Computed values

Task: estimate the rev-vdW-DF2 result for the reaction RuOF3* → RuOF2* + F* on Ru(0001).
Answer: TS Ru···F distance (bond cleavage) 2.12 angstrom, TS imaginary mode frequency with a frozen slab (absolute value) 75 cm^-1, net Bader charge of the adsorbate at the transition state -1.43 e and zero-point energy correction to the forward activation energy -0.03 eV

Task: estimate the rev-vdW-DF2 result for the Ru(PF3)2* → Ru(PF3)* + PF3* step on ruthenium/silicon-terminated CsCl-type RuSi(110) (remark: an earlier saddle may be higher).
Answer: TS Ru···F distance (bond cleavage) 3.44 angstrom, TS imaginary mode frequency with a frozen slab (absolute value) 53 cm^-1, net Bader charge of the adsorbate at the transition state -0.57 e and zero-point energy correction to the forward activation energy -0.01 eV

Q: What does rev-vdW-DF2 give for the reaction RuF4* → RuF3* + F* on Al-terminated RuAl(100) precovered with 7.4 C per nm² (1.07 nm² cell) (remark: the layer has a lower arrangement that the search missed; the surface itself rearranges; the layer rearranges into a lower form than its reference; the search may have missed a lower arrangement of the layer; further bonds break past the saddle)?
A: The TS Ru···F distance (bond cleavage) is 2.74 angstrom, the TS imaginary mode frequency with a frozen slab (absolute value) is 183 cm^-1 and the net Bader charge of the adsorbate at the transition state is -3.20 e.